At the HSE06 level, a Si dangling bond with C, C, N back bonds plus an extra S, near the interface of nitrided SiO₂ and 4H-SiC(11-20) (depth 0.7 Å in 4H-SiC, interface 2) (remark: one site in one model) shows a net spin moment (charge state +1) of 2 μB, a length of the S atom's shortest bond, to Si (charge state +1) of 2.185 Å, an intrinsic atomic orbital (IAO) charge of the S atom (charge state +1) of 0.26 e and a largest Hirshfeld spin of one atom, on S (charge state +1) of 1.37 μB.